DFT results

## NiSnBi (R-3m)
r²SCAN+rVV10 results
⟨V_Bader⟩(Ni): 15.5 Å3
⟨V_Bader⟩(Sn): 21.2 Å3
⟨V_Bader⟩(Bi): 31.7 Å3

## Tl3InCl6 (P42/m)
r²SCAN+rVV10 results
⟨V_Bader⟩(Tl): 29.4 Å3
⟨V_Bader⟩(In): 13.4 Å3
⟨V_Bader⟩(Cl): 28.6 Å3

## LiBaMnO3 (Cmcm)
r²SCAN+U results
⟨V_Bader⟩(Li): 3.0 Å3
⟨V_Bader⟩(Ba): 22.7 Å3
⟨V_Bader⟩(Mn): 8.4 Å3
⟨V_Bader⟩(O): 14.1 Å3

## RuPt4 (R-3m)
r2SCAN results
⟨V_Bader⟩(Ru): 13.3 Å3
⟨V_Bader⟩(Pt): 15.3 Å3

## Ti4V2Ge3C3 (C2/c)
r2SCAN results
⟨V_Bader⟩(Ti): 9.2 Å3
⟨V_Bader⟩(V): 9.3 Å3
⟨V_Bader⟩(Ge): 20.2 Å3
⟨V_Bader⟩(C): 12.2 Å3

## Pd2CuAl (Fm-3m)
r2SCAN results
⟨V_Bader⟩(Pd): 18.4 Å3
⟨V_Bader⟩(Cu): 11.0 Å3
⟨V_Bader⟩(Al): 6.4 Å3

## Sc5Ti (Cmmm)
r2SCAN results
⟨V_Bader⟩(Sc): 20.3 Å3
⟨V_Bader⟩(Ti): 39.2 Å3

## AgGaAl (C2/m)
r2SCAN results
⟨V_Bader⟩(Ag): 20.0 Å3
⟨V_Bader⟩(Ga): 19.5 Å3
⟨V_Bader⟩(Al): 12.4 Å3

## Pb2MgTeO6 (R-3)
r2SCAN results
⟨V_Bader⟩(Pb): 19.2 Å3
⟨V_Bader⟩(Mg): 4.7 Å3
⟨V_Bader⟩(Te): 8.1 Å3
⟨V_Bader⟩(O): 12.8 Å3

## Sr2Cu3O2Se2 (I4/mmm)
r2SCAN results
⟨V_Bader⟩(Sr): 16.8 Å3
⟨V_Bader⟩(Cu): 12.6 Å3
⟨V_Bader⟩(O): 12.7 Å3
⟨V_Bader⟩(Se): 26.6 Å3

## C13H8O3S (C2/c)
r²SCAN+rVV10 results
⟨V_Bader⟩(C): 10.3 Å3
⟨V_Bader⟩(H): 5.8 Å3
⟨V_Bader⟩(O): 18.0 Å3
⟨V_Bader⟩(S): 6.7 Å3

## HfZrAl (P63/mmc)
r2SCAN results
⟨V_Bader⟩(Hf): 20.0 Å3
⟨V_Bader⟩(Zr): 18.0 Å3
⟨V_Bader⟩(Al): 22.4 Å3

## Mg5Au6Ga (Immm)
r2SCAN results
⟨V_Bader⟩(Mg): 5.7 Å3
⟨V_Bader⟩(Au): 27.7 Å3
⟨V_Bader⟩(Ga): 13.7 Å3

## Cu2CdGeTeSe3 (Cm)
r²SCAN+rVV10 results
⟨V_Bader⟩(Cu): 15.6 Å3
⟨V_Bader⟩(Cd): 21.9 Å3
⟨V_Bader⟩(Ge): 17.7 Å3
⟨V_Bader⟩(Te): 35.1 Å3
⟨V_Bader⟩(Se): 28.8 Å3

## TlSr2IO6 (R3)
r2SCAN results
⟨V_Bader⟩(Tl): 28.8 Å3
⟨V_Bader⟩(Sr): 18.1 Å3
⟨V_Bader⟩(I): 8.7 Å3
⟨V_Bader⟩(O): 16.2 Å3

## Sn5Se4 (P21/c)
r²SCAN+rVV10 results
⟨V_Bader⟩(Sn): 26.4 Å3
⟨V_Bader⟩(Se): 31.9 Å3

## MgRu2Al10 (Cmcm)
r2SCAN results
⟨V_Bader⟩(Mg): 6.6 Å3
⟨V_Bader⟩(Ru): 39.9 Å3
⟨V_Bader⟩(Al): 12.0 Å3

## AcRh2Si (Cmcm)
r2SCAN results
⟨V_Bader⟩(Ac): 23.1 Å3
⟨V_Bader⟩(Rh): 21.4 Å3
⟨V_Bader⟩(Si): 13.2 Å3

## Ba5Ge2Br2 (Cmce)
r²SCAN+rVV10 results
⟨V_Bader⟩(Ba): 32.6 Å3
⟨V_Bader⟩(Ge): 47.0 Å3
⟨V_Bader⟩(Br): 47.2 Å3

## C12H17BO4S (P-1)
r²SCAN+rVV10 results
⟨V_Bader⟩(C): 8.9 Å3
⟨V_Bader⟩(H): 6.7 Å3
⟨V_Bader⟩(B): 2.2 Å3
⟨V_Bader⟩(O): 14.9 Å3
⟨V_Bader⟩(S): 26.8 Å3

## BaPtIn4 (Cmcm)
r2SCAN results
⟨V_Bader⟩(Ba): 26.6 Å3
⟨V_Bader⟩(Pt): 26.3 Å3
⟨V_Bader⟩(In): 25.7 Å3

## Dy12C6I17 (C2/c)
r²SCAN+rVV10 results
⟨V_Bader⟩(Dy): 17.0 Å3
⟨V_Bader⟩(C): 15.2 Å3
⟨V_Bader⟩(I): 45.1 Å3

## ErV6Sn6 (P6/mmm)
r2SCAN results
⟨V_Bader⟩(Er): 16.0 Å3
⟨V_Bader⟩(V): 13.0 Å3
⟨V_Bader⟩(Sn): 24.1 Å3

## ordered Ba0.5Sr1.5Ge (Pmc21)
r2SCAN results
⟨V_Bader⟩(Ba): 32.7 Å3
⟨V_Bader⟩(Sr): 23.6 Å3
⟨V_Bader⟩(Ge): 53.7 Å3